Simulation summary

According to DD-PBE0 on HSE06 geometries, the Al_Y-Zr_Y associate in cubic Y2O3 (charge 0, spin 1/2, on the Y site with 6 O at a mean 2.28 Å and the Y site with 6 O at a mean 2.28 Å, about C1 symmetry, nucleus: Y with 6 O at 2.24 to 2.39 Å, 3.84 Å from the atom with the most spin) (remark: hardly checked against measurements for such a metal; the orbital term is left out, and may be large; the isotropic part lacks core polarization) has an A_iso(⁸⁹Y) of -18.4 MHz and an Y-89 axial HFCC b (A∥ = a_iso + 2b) of -2.30 MHz.